formula	symmetry	system	theory	formation energy [eV atom⁻¹]	expt.
VNi3Be4	P4/mmm	-	DFT (r2SCAN)	-0.29	-
LaRhSn	P-62m	-	DFT-PBE	-0.87	-
SiS (silicon(II) sulfide)	Pnma	-	rev-vdW-DF2	-0.29	-
Cs2PoO3	P63	-	DFT (r2SCAN)	-1.40	-
Sn3Ge2Sb2Te8	P-3m1	-	r2SCAN+rVV10	-0.16	-
LaMgAlO4	I4mm	-	DFT (r2SCAN)	-3.17	-
Li3Ba3Pb2Bi	P-6m2	spin-unpolarized	DFT (r2SCAN)	-0.72	-
Tl2CrO4 (dithallium chromate)	C2/m	spin-unpolarized	DFT-PBE	-1.49	Tl2CrO4 (Pnma): formation enthalpy = -225.8 kcal/mol (298 K)